First-principles data

transition-state theory on r²SCAN+rVV10 (no better than guessing on published processes) predicts that the initial uptake of MoCl5 after the inhibitor 3-hexyne (100 Pa; a layer with a one-molecule gap in each cell wherever it stays) on bare W(110) versus amorphous Si3N4 with 4.3 NH2 and 4.3 NH per nm² (precursor at 10 Pa) (remark: this method missed its lab check on sticking probabilities; first steps on ideal surfaces, not a film's selectivity; one patch of a glass that a learned potential made; the slab has a lower form; this approach missed its lab check on selectivity; uptake on Si3N4 may be too high; uptake on W(110) may be too high) has a log10 of the ratio of the uptake rate on W(110) to that on Si₃N₄ at 250 °C of 0.0, a log10 of the ratio of the uptake rate on W(110) to that on Si₃N₄ at 400 °C of 0.1 and a log10 of the ratio of the uptake rate on W(110) to that on Si₃N₄ at 550 °C of 0.5.